[r2SCAN+rVV10] orthorhombic Cd3TeSe2 (Fdd2): electron mass parallel to the c-axis = 0.099 m_0, electron effective mass along [100] = 0.10 m_0, electron effective mass me* along the b direction = 0.10 m_0
[r2SCAN+rVV10] monoclinic Pb2Cl3F (C2/m): electron effective mass along a direction 4° from [100] = 0.43 m_0, electron effective mass me* along the b direction = 0.93 m_0, electron mass 4° off the ab-plane normal = 3.0 m_0